Simulation summary

Crystal  Theory  Remark  Adatom hop rate per path along the easy diffusion direction at 25 °C [s⁻¹]  Adatom hop rate per path along the easy diffusion direction at 100 °C [s⁻¹]  Adatom hop rate per path along the easy diffusion direction at 250 °C [s⁻¹]  Adatom hop rate per path along the easy diffusion direction at 400 °C [s⁻¹]
a single W adatom on W(110) with Ta in a quarter of its top layer  transition-state theory on PBEsol with r²SCAN+rVV10's prefactor  not checked against measurements; the added element's arrangement is assumed  4e-15  9.4e-10  0.0013  3.1